{"compound": "reaction Cu(P(CH3)3)(acac)(g) + 3/2 [AlCl3]2(g) + 7/2 H2(g) → CuAl2(s) + Al(acac)Cl2(g) + P(CH3)3(g) + 7 HCl(g)", "system": "acac: acetylacetonate", "method": "optB88-vdW//rev-vdW-DF2", "remark": "this method missed its lab check, putting depositions too far uphill", "electronic reaction energy [eV]": 6.48, "reaction free energy with each gas at 1 bar (200 °C) [eV]": 4.37, "reaction free energy with each gas at 1 bar (300 °C) [eV]": 3.94, "reaction free energy with each gas at 1 bar (400 °C) [eV]": 3.52}
{"compound": "reaction Ni(iPr-amd)2(g) + 2 SiH3N(CH3)2(g) → NiSi2(s) + 2 CH3CH(CH3)NC(CH3)NC(CH3)CH3(g) + 2 CH3NCH2(g) + 5 H2(g)", "system": "iPr-amd: N,N'-diisopropylacetamidinate", "method": "rev-vdW-DF2", "remark": "this method missed its lab check, putting depositions too far uphill", "electronic reaction energy [eV]": 2.33, "reaction free energy with each gas at 1 bar (200 °C) [eV]": -2.43, "reaction free energy with each gas at 1 bar (300 °C) [eV]": -3.25, "reaction free energy with each gas at 1 bar (400 °C) [eV]": -4.08}
{"compound": "reaction Ir(EtCp)(chd)(g) + 69/2 H2O2(g) → Ir(s) + 13 CO2(g) + 43 H2O(g)", "system": "chd: 1,3-cyclohexadiene", "method": "RPBE//rev-vdW-DF2", "remark": "this method missed its lab check, putting depositions too far uphill", "electronic reaction energy [eV]": -110.09, "reaction free energy with each gas at 1 bar (200 °C) [eV]": -124.15, "reaction free energy with each gas at 1 bar (300 °C) [eV]": -126.93, "reaction free energy with each gas at 1 bar (400 °C) [eV]": -129.63}
{"compound": "Mo(C₆H₆)₂(g) + 2 SiHCl₃(g) + 2 H₂(g) → MoSi₂(s) + 2 C₆H₆(g) + 6 HCl(g)", "method": "RPBE//rev-vdW-DF2", "remark": "this method missed its lab check, putting depositions too far uphill", "electronic reaction energy [eV]": 1.03, "reaction free energy with each gas at 1 bar (200 °C) [eV]": -1.03, "reaction free energy with each gas at 1 bar (300 °C) [eV]": -1.45, "reaction free energy with each gas at 1 bar (400 °C) [eV]": -1.87}
{"compound": "reaction Ru(acac)3(g) + 2 AlH3(N(CH3)3)(g) → Ru(s) + 2 AlH2(acac)(g) + Hacac(g) + 2 N(CH3)3(g) + 1/2 H2(g)", "system": "Hacac: acetylacetone (enol), acac: acetylacetonate", "method": "r2SCAN+rVV10//rev-vdW-DF2", "remark": "this method missed its lab check, putting depositions too far uphill", "electronic reaction energy [eV]": -2.98, "reaction free energy with each gas at 1 bar (200 °C) [eV]": -4.98, "reaction free energy with each gas at 1 bar (300 °C) [eV]": -5.37, "reaction free energy with each gas at 1 bar (400 °C) [eV]": -5.76}
{"compound": "reaction Rh(acac)(CO)2(g) + 5/2 H2(g) → Rh(s) + 4 CO(g) + 3 CH4(g)", "system": "acac: acetylacetonate", "method": "rev-vdW-DF2", "remark": "this method missed its lab check, putting depositions too far uphill", "electronic reaction energy [eV]": 1.28, "reaction free energy with each gas at 1 bar (200 °C) [eV]": -1.34, "reaction free energy with each gas at 1 bar (300 °C) [eV]": -1.89, "reaction free energy with each gas at 1 bar (400 °C) [eV]": -2.42}
{"compound": "reaction Mo((CH3)3CN)2Cl2(g) + 2 HCHO(g) → Mo(s) + 3/2 CH3C(CH2)CH3(g) + 2 HCN(g) + 2 CO(g) + 3 H2(g) + 2 HCl(g)", "method": "RPBE//rev-vdW-DF2", "remark": "this method missed its lab check, putting depositions too far uphill", "electronic reaction energy [eV]": 5.78, "reaction free energy with each gas at 1 bar (200 °C) [eV]": -0.33, "reaction free energy with each gas at 1 bar (300 °C) [eV]": -1.39, "reaction free energy with each gas at 1 bar (400 °C) [eV]": -2.46}
{"compound": "the reaction 2 NiCp2(g) + 3/2 SiH3Cl(g) → Ni2Si(s) + 4 CpH(g) + 1/2 SiHCl3(g)", "method": "optB88-vdW//rev-vdW-DF2", "remark": "this method missed its lab check, putting depositions too far uphill", "electronic reaction energy [eV]": -3.50, "reaction free energy with each gas at 1 bar (200 °C) [eV]": -3.94, "reaction free energy with each gas at 1 bar (300 °C) [eV]": -4.08, "reaction free energy with each gas at 1 bar (400 °C) [eV]": -4.20}